Simulation summary

r2SCAN + SOC predicts that electrons in ScInO3 (space group R-3) has an absolute Seebeck coefficient S(T = 300 K) at doping level N = 1e+18 cm⁻³ of -395 μV/K, an absolute Seebeck coefficient S(T = 300 K) at doping level N = 1e+19 cm⁻³ of -205 μV/K and an absolute Seebeck coefficient S(T = 300 K) at doping level N = 1e+20 cm⁻³ of -65 μV/K.
r2SCAN + SOC predicts that conduction electrons in AsPO4 (space group No. 62) has a maximum PF/τ at 300 K of 17 ×10¹⁰ W/(m K² s), a maximum PF/τ at 600 K of 36 ×10¹⁰ W/(m K² s) and a maximum PF/τ at 900 K of 45 ×10¹⁰ W/(m K² s).
r2SCAN predicts that the strontium lanthanum aluminum oxide SrLaAlO4 (space group No. 107) has a powder d_eff of 2.28 pm/V, a d_max for E(2ω) ∥ E(ω) of 3.39 pm/V and a nonlinear optical Miller delta δ_M of 0.084 pm/V.
r2SCAN predicts that chalcopyrite MgSnP2 has an rms vibrational amplitude of magnesium in the c direction at 298 K of 0.114 Å, an rms vibrational amplitude of magnesium in a direction perpendicular to c at 298 K of 0.109 Å, an rms vibrational amplitude of tin in the c direction at 298 K of 0.092 Å, an rms vibrational amplitude of tin in a direction perpendicular to c at 298 K of 0.096 Å, an rms vibrational amplitude of phosphorus in the c direction at 298 K of 0.099 Å and an rms vibrational amplitude of phosphorus in a direction perpendicular to c at 298 K of 0.097 Å.
r2SCAN + SOC gives conduction electrons in α-quartz-type BAsO4 a maximum PF/τ at 300 K of 3.1 ×10¹⁰ W/(m K² s), a maximum PF/τ at 600 K of 8.5 ×10¹⁰ W/(m K² s) and a maximum PF/τ at 900 K of 14 ×10¹⁰ W/(m K² s).
r2SCAN gives the silver copper aluminum oxide AgCuAl2O4 (space group No. 187) a maximum phonon frequency of 855 cm⁻¹, a maximum ω_LO(Γ) of 855 cm⁻¹, a centroid of the phonon DOS of 405 cm⁻¹, a Debye characteristic temperature from the first moment of the phonon spectrum of 777 K, a max. phononic bandgap width of 0 cm⁻¹ and a vibrational energy at 0 K of 75.3 meV atom⁻¹.
HSE06 + SOC predicts that conduction electrons in Se2S (space group No. 1) has a maximum PF/τ at 300 K of 8.0 ×10¹⁰ W/(m K² s), a maximum PF/τ at 600 K of 19 ×10¹⁰ W/(m K² s) and a maximum PF/τ at 900 K of 32 ×10¹⁰ W/(m K² s).
r2SCAN predicts that SrScO(BO3) (space group No. 62) has an electronic part of the relative permittivity (ε_el) of 3.31, a lattice contribution to the static dielectric constant of 8.89, a refraction index of 1.82, a birefringence of 0.028, a normal-incidence reflectivity from ε_∞ of 0.085 and a clamped-ion polarisability of 9.11 Å³ per formula unit.
r2SCAN predicts that intermetallic Nb2Co2AlBi (space group No. 122) (at 300 K) has a median heat-carrier MFP of 86 nm, a median group velocity v_g of the heat carriers of 2.8 km s⁻¹ and a median lifetime of the phonons responsible for heat conduction of 25 ps.
r2SCAN+rVV10 gives BaSrCa2Sb2O (space group No. 107) a one-dimensional rms displacement of Ba atoms at 298 K of 0.098 Å, a one-dimensional rms displacement of Sr atoms at 298 K of 0.101 Å, a one-dimensional rms displacement of Ca atoms at 298 K of 0.094 Å, a one-dimensional rms displacement of Sb atoms at 298 K of 0.091 Å and a one-dimensional rms displacement of O atoms at 298 K of 0.099 Å.
r2SCAN+rVV10 gives the cadmium arsenide CdAs2 (space group No. 33) (at 600 K) an a-axis lattice thermal conductivity of 2.1 W m-1 K-1, a LTC along the b-axis of 1.9 W m-1 K-1 and a c-axis phonon thermal conductivity k_ph of 2.2 W m-1 K-1.
r2SCAN+U gives CoTi4(PO4)6 (space group No. 148) an rms vibrational amplitude of cobalt in the c direction at 298 K of 0.069 Å, an rms vibrational amplitude of cobalt in a direction perpendicular to c at 298 K of 0.096 Å, an rms vibrational amplitude of titanium in the c direction at 298 K of 0.067 Å, an rms vibrational amplitude of titanium in a direction perpendicular to c at 298 K of 0.068 Å, an rms vibrational amplitude of phosphorus in the c direction at 298 K of 0.075 Å and an rms vibrational amplitude of phosphorus in a direction perpendicular to c at 298 K of 0.064 Å.